Simulation summary

In3Se4Tl (I422) by derived from HSE06 and from an estimate of the branch point (r²SCAN) → shifted branch-point energy relative to the valence band maximum 0.286 eV